Formula, Symmetry, Case, Method, Remark, Result
Pb2HfSe4, I4/mmm, -, DFT (PBEsol), -, lowest zone-center optical phonon frequency (negative if imaginary) -82.51 cm^-1
AlB2-type TiB2, P6/mmm, -2.25% uniaxial strain along [11-20], DFT-LDA, -, lowest zone-center optical phonon frequency (negative if imaginary) 529.6 cm^-1
SnV3C2Ge2, Pmm2, -, r2SCAN meta-GGA, doubtful, lowest zone-center optical phonon frequency (negative if imaginary) 24.23 cm^-1
PdCoIn2, Fm-3m, -, DFT (PBEsol), -, lowest zone-center optical phonon frequency (negative if imaginary) 116.6 cm^-1
ordered BeMgSe0.5Te1.5, R3m, -, PET-OMat-S (machine-learned potential), -, lowest zone-center optical phonon frequency (negative if imaginary) 30.13 cm^-1
Ga3In2Bi5, I-4m2, +0.8% biaxial strain in the (100) plane, PET-OMat-S (machine-learned potential), -, lowest zone-center optical phonon frequency (negative if imaginary) 19.50 cm^-1
FrKBr2, R-3m, on the lattice of FrKI2, DFT (PBEsol), -, lowest zone-center optical phonon frequency (negative if imaginary) 32.59 cm^-1
Ta2Mn2Ir3Rh, Fmmm, -, DFT (PBEsol), doubtful: it relaxed to a cell whose proportions differ from the given one's by over 8%, lowest zone-center optical phonon frequency (negative if imaginary) 76.12 cm^-1
rutile SnO2, P42/mnm, -, r2SCAN meta-GGA, -, lowest zone-center optical phonon frequency (negative if imaginary) 119.2 cm^-1
RaAu2F6, Immm, -, PET-MAD-S 1.6 (machine-learned potential), -, lowest zone-center optical phonon frequency (negative if imaginary) -57.37 cm^-1
InZrAg, P63/mmc, -, PET-MAD-S 1.6 (machine-learned potential), -, lowest zone-center optical phonon frequency (negative if imaginary) 51.63 cm^-1
fluorite-type FeSi2, -, -1% biaxial strain in the (111) plane, r2SCAN meta-GGA, -, lowest zone-center optical phonon frequency (negative if imaginary) 305.7 cm^-1
TiV2Si2C5, P3m1, on the lattice of TiNb2Si2C5, HSE06 hybrid DFT, -, lowest zone-center optical phonon frequency (negative if imaginary) 90.71 cm^-1
Nb5Ru3, P4/mmm, -, MACE-MPA-0 (machine-learned potential), -, lowest zone-center optical phonon frequency (negative if imaginary) 54.72 cm^-1
TlAlCl2F4, C2/m, -, DFT (PBEsol), -, lowest zone-center optical phonon frequency (negative if imaginary) 69.18 cm^-1; average ε∞ 3.213; directionally averaged long-wavelength refractive index 1.792
YAlO2S, P4mm, -, MACE-MPA-0 (machine-learned potential), -, lowest zone-center optical phonon frequency (negative if imaginary) 210.0 cm^-1
Ag10CoNi, I4/mmm, -, DFT (PBEsol), -, lowest zone-center optical phonon frequency (negative if imaginary) 63.68 cm^-1
VPd7, I4/mmm, +1% uniaxial strain along [110], HSE06 hybrid DFT, -, lowest zone-center optical phonon frequency (negative if imaginary) 68.24 cm^-1
ordered PbSi0.25Ge0.75, P3m1, -0.75% biaxial strain in the (10-10) plane, SevenNet-0 (machine-learned potential), -, lowest zone-center optical phonon frequency (negative if imaginary) 13.85 cm^-1
LaGaSe2, P21, +3% biaxial strain in the (001) plane, MACE-MPA-0 (machine-learned potential), -, lowest zone-center optical phonon frequency (negative if imaginary) 48.85 cm^-1
In3Ga2B2P7, R3m, -, PET-OMAD-S (machine-learned potential), -, lowest zone-center optical phonon frequency (negative if imaginary) 34.78 cm^-1
Tl3BiSe4, I4/mmm, -, PET-MAD-S 1.6 (machine-learned potential), -, lowest zone-center optical phonon frequency (negative if imaginary) -67.95 cm^-1
zinc-blende Si0.5Ge0.5, F-43m, +3.6% shear strain between [001] and [110], PET-MAD-S 1.6 (machine-learned potential), -, "lowest zone-center optical phonon frequency (negative if imaginary) 406.4 cm^-1; Tr(κL)/3 at room temperature 124.6 W/(m K); isotopically pure lattice thermal conductivity κ_pure at room temperature, averaged over x, y and z 181.1 W/(m K)"
BeMn2O8, P-3m1, -, optB86b-vdW+U, -, lowest zone-center optical phonon frequency (negative if imaginary) -70.40 cm^-1